According to r2SCAN+U shifted to the HSE06 gap, Zn2MnO3 (space group Cc) has a refractive index at 589 nm nearly normal to the bc plane of 2.15, a refractive index along the b axis at 589 nm of 2.19 and a 589 nm refractive index for polarization 5° off the c-axis of 2.26.